Relaxed structures from a DFT study of these cases:
- methoxo(methyl)bis(methylcyclopentadienyl)hafnium adsorbed on bare NiAl(110)
- the reaction Hf(MeCp)2Me(OMe) → C14H19HfO* + H* (by C-H scission; Hf(MeCp)2Me(OMe) = methoxo(methyl)bis(methylcyclopentadienyl)hafnium) on bare NiAl(110)
- the reaction Hf(MeCp)2Me(OMe) → Hf(MeCp)2(OMe)* + Me* (Hf(MeCp)2Me(OMe) = methoxo(methyl)bis(methylcyclopentadienyl)hafnium) on bare NiAl(110)
- the reaction Hf(MeCp)2Me(OMe) → Hf(MeCp)2Me* + OMe* (Hf(MeCp)2Me(OMe) = methoxo(methyl)bis(methylcyclopentadienyl)hafnium) on bare NiAl(110)

They can include metastable forms and reference structures, such as a clean host or a free molecule. Learned potentials proposed many of the starting structures, and made any amorphous part.

A slab (Al32C14H20HfNi32O), relaxed in r2SCAN+rVV10 with the first 32 atoms held:
100
Lattice="11.4299 0 0 -5.7149 8.0822 0 0 0 30" pbc="T T F"
Al 1.429 0 6
Al 4.286 0 6
Al 7.144 0 6
Al 10.001 0 6
Ni 0 2.021 6
Ni 2.858 2.021 6
Ni 5.715 2.021 6
Ni 8.572 2.021 6
Al -1.429 4.041 6
Al 1.429 4.041 6
Al 4.286 4.041 6
Al 7.144 4.041 6
Ni -2.858 6.062 6
Ni 0 6.062 6
Ni 2.858 6.062 6
Ni 5.715 6.062 6
Ni 0 0 8.021
Ni 2.858 0 8.021
Ni 5.715 0 8.021
Ni 8.572 0 8.021
Al -1.429 2.021 8.021
Al 1.429 2.021 8.021
Al 4.286 2.021 8.021
Al 7.144 2.021 8.021
Ni -2.858 4.041 8.021
Ni 0 4.041 8.021
Ni 2.858 4.041 8.021
Ni 5.715 4.041 8.021
Al -4.286 6.062 8.021
Al -1.429 6.062 8.021
Al 1.429 6.062 8.021
Al 4.286 6.062 8.021
Ni -0.01 2.008 10.004
Ni 2.859 2.006 10.021
Ni 5.731 2.007 10.008
Ni 8.568 1.998 9.999
Al -1.42 4.041 10.014
Al 1.43 4.036 10.028
Al 4.288 4.034 10.032
Al 7.133 4.039 10.015
Ni 0.012 6.072 10.017
Ni 2.866 6.064 10.027
Ni 5.699 6.07 10.016
Al -4.286 8.075 10.045
Al -1.433 8.075 10.041
Ni -2.862 6.055 10.062
Al 1.46 8.076 10.063
Al 4.259 8.077 10.062
Ni 5.72 0 11.924
Ni 11.416 0.012 11.935
Ni -0.012 4.047 11.945
Ni 5.729 4.048 11.946
Ni 8.567 3.989 11.868
Ni 2.861 4.057 11.933
Ni 2.858 0.11 11.969
Al 7.161 2.022 12.124
Al 9.983 2.026 12.083
Al 1.42 2.069 12.099
Al 4.3 2.065 12.103
Al -1.43 6.027 12.135
Al 7.129 6.04 12.136
Al 1.436 6.054 12.11
Al 4.29 6.067 12.154
Ni 2.862 8.073 12.167
O -2.869 6.565 13.336
H 5.597 0.137 14.067
H 0.155 0.642 14.255
H -1.5 2.706 14.789
C -2.945 6.719 14.765
H 2.953 5.045 14.935
H 4.626 5.595 14.862
H 0.566 5.762 14.918
H 6.624 2.804 15.049
H -3.783 7.374 15.001
C 0.384 7.98 15
C -0.445 0.766 15.147
H -2.021 7.163 15.131
Hf 2.926 7.898 15.15
H -3.093 5.735 15.218
C 10.106 1.845 15.419
C 3.662 5.766 15.357
C 0.715 6.689 15.455
C 6.206 2.323 15.939
H 5.131 2.521 15.915
C 6.473 0.851 15.98
C 5.223 7.963 16.239
H 5.773 7.041 16.335
H 3.809 5.495 16.41
C 9.543 1.621 16.692
C 1.289 6.823 16.739
H 6.614 2.82 16.82
C 7.009 0.112 17.066
C 10.05 0.402 17.21
H 8.85 2.278 17.196
H 1.652 6.017 17.356
H 7.352 0.54 17.993
H 3.726 6.889 18.534
C 4.121 7.907 18.572
H 5.071 7.864 19.112
H 9.154 0.432 19.166
